crystal & symmetry & case & theory & remark & result \\
\hline
ordered Ge0.25Si0.75 & R3m & +3% biaxial strain in (0001), no Poisson relaxation & GFN1-xTB (tight binding) & - & min. optical phonon freq. at Γ (imag. as negative) 83.26 cm^-1 \\
ordered W0.5Mo0.5 & P2/m & (001) plane strained biaxially by +2% & PET-OMAD-S (machine-learned potential) & - & strain energy 15.79 meV per atom; mean biaxial stress (tension positive) 8.035 GPa \\
Sr4MgHf3O10 & I-4m2 & - & CHGNet 0.3.0 (machine-learned potential) & - & volume per atom 17.3 Å³/atom \\
RhCu3Al8 & C2 & - & r²SCAN & doubtful: it includes the strain energy of another functional's geometry & E_form -0.29 eV per atom \\